m-HfO2(-111) fluorinated to 18.3 F atoms/nm², one impact of a neutral 5 eV Cl atom, incident along the normal, aimed at a point 0.1 Å from the highest Hf atom, on a line that passes 0.54 Å from F 1.8 Å above the top and 0.10 Å from Hf at the top, slab at 0 K, depths below the host's highest atom, negative above it by r²SCAN molecular dynamics (remark: the total energy wasn't well conserved; one trajectory, not a mean) → kinetic energy of the slab (at 104.8 fs) 1.26 eV, kinetic energy of the slab (at 140.8 fs) 1.69 eV, kinetic energy of the slab (at 249.6 fs) 1.92 eV, kinetic energy of the slab (at 363.6 fs) 1.72 eV, kinetic energy of the slab (at 441.6 fs) 1.76 eV, kinetic energy of the slab (at 567.6 fs) 1.39 eV
low-cristobalite SiO2(101) functionalized with 2.4 Me3SiO and 2.4 OH per square nanometre, one impact of a neutral 25 eV Ar atom, incident along the normal, on a line that passes 1.79 Å from H 0.4 Å above the top and 1.19 Å from H 0.1 Å below the top, slab at 0 K, depths below the host's highest atom, negative above it by r²SCAN molecular dynamics (remark: the total energy wasn't well conserved; one trajectory, not a mean) → kinetic energy of the slab (at 38.1 fs) 2.24 eV, kinetic energy of the slab (at 44.5 fs) 2.35 eV, kinetic energy of the slab (at 61.5 fs) 6.47 eV, kinetic energy of the slab (at 83.7 fs) 8.27 eV, kinetic energy of the slab (at 158.7 fs) 6.45 eV, kinetic energy of the slab (at 259.2 fs) 7.02 eV